Simulation summary

When polar orthorhombic (Pca21) Hf0.5Zr0.5O2 with Al on 12.5% of the cation sites, Ce on 6.25% of the cation sites and compensating vacancies on 3.12% of the O sites (stress-free, one quasi-random Hf13Zr13Al4Ce2O62 cell, single domain, axis 1 the long one and 3 along the polarization as counted from fluorite) is calculated with DFT-HSE06 (remark: not checked against measurements; the polar phase is strongly distorted; uncertain, as one strain is very soft), the piezoelectric modulus d33 is -5.3 pm/V, the piezoelectric modulus d31 is -13.4 pm/V, the piezoelectric modulus d32 is -6.4 pm/V, the piezoelectric modulus d15 is -10.0 pm/V and the piezoelectric modulus d24 is 14.0 pm/V.

When the reaction cyclo[C(CF3)CHC(CF3)OSiO]* → SiOC(CF3)(CHC(CF3)(O))* on Ir(211) is calculated with harmonic transition-state theory on RPBE//rev-vdW-DF2, the log10 kf(200 °C) in s⁻¹ is 8.5, the log10 kf(300 °C) in s⁻¹ is 9.2, the log10 kf(400 °C) in s⁻¹ is 9.7 and the log₁₀ of the backward rate constant kb (s⁻¹) at 300 °C is 9.9.

When a C atom (in a molecule with no bond to the surface; bonded to 3 H and Hf) of intact adsorbed Hf(MeCp)2Me(OMe) on amorphous SiO2 with 4.1 Si-CH3 groups/nm² (θ = 0.69 nm⁻²) is calculated with PBEsol ΔSCF on r²SCAN+rVV10 geometries (remark: its lab check passed, but had no case like this; one small patch, and a learned potential made the glass), the C 1s XPS binding energy referred to the vacuum level of the surface before adsorption and calibrated to a single measured peak is 287.58 eV.

We ran r²SCAN+rVV10 + harmonic transition-state theory on rescaled r²SCAN geometries and vibrations on C_i diffusion in V in Im-3m (CH4 and H2 partial pressures of 1 bar each, dilute-solution approximation, compound formation neglected) (remark: the same calculation in r2SCAN missed its lab check on diffusivities; run without spin, though r2SCAN would give the crystal moments; beyond the dilute limit, so only a formal value) and found that its log₁₀ of the permeability Φ (atoms m⁻¹ s⁻¹) at 100 °C is 18.2, its log₁₀ of the permeability Φ (atoms m⁻¹ s⁻¹) at 400 °C is 22.5 and its log₁₀ of the permeability Φ (atoms m⁻¹ s⁻¹) at 800 °C is 24.8.